Simulation summary

crystal	space group	method	electronic DOS in a window of about ±0.2 eV centered on the Fermi energy [states/eV per atom]
CaMgGa2Al	I-4m2	DFT-HSE06	0.195